compound, space group, functional, magnetic moment per atom [Bohr magnetons per atom]
NaCeMoO4, Imma, r2SCAN+U, 0.00
U5Re3C8, P4/mbm, r2SCAN, 0.10